Mg2GeSiN4 (Pmn21) by DFT-HSE06 -> calculated width of the largest electronic gap close to E_F 4.000 eV, calculated HOMO-LUMO energy gap ΔE_HL 4.000 eV
monoclinic TiS2I2 (No. 12) by TM (remark: doubtful) -> calculated width of the largest electronic gap close to E_F 0.811 eV